First-principles data

rev-vdW-DF2 run on H* + MoF₂* → HF* + MoF* on Si-terminated Mo₅Si₃(110) (remark: the saddle is only one stage's, and another may be higher; DFT didn't follow the whole path) finished: d(Mo–F) at the transition state for the bond being cleaved = 2.20 angstrom, fluorine-hydrogen distance in the activated complex (bond being formed) = 1.23 angstrom, rigid-slab imaginary frequency at the first-order saddle point, given as a positive number = 1030 cm-1, q_Bader(ads) at the TS = -0.13 e, ZPE correction to the forward barrier = -0.08 eV
rev-vdW-DF2 run on the reaction MoF5* → MoF4* + F* on Si-terminated Mo3Si(110) precovered with 17.7 Si per nm², 1.35 nm² cell (remark: the barrier may be too high, as the path starts above the reactants' lowest state; the surface itself rearranges; the search may have missed a lower arrangement of the layer; the barrier may be too low, as DFT didn't follow the whole path) finished: d(Mo–F) at the transition state for the bond being cleaved = 2.72 angstrom, rigid-slab imaginary frequency at the first-order saddle point, given as a positive number = 82 cm-1, q_Bader(ads) at the TS = -2.57 e, ZPE correction to the forward barrier = -0.01 eV